compound, space group, method, V/N [Å3/atom]
orthorhombic BaPaOsIr, "Pmmn, no. 59", DFT (r2SCAN), 26
KLi3O2, C2/m, DFT (r2SCAN), 11
monoclinic CsPbBiF6, "P2_1/m, no. 11", DFT (r2SCAN), 19
monoclinic TaCo2Ni, "C2/m, no. 12", DFT (r2SCAN), 12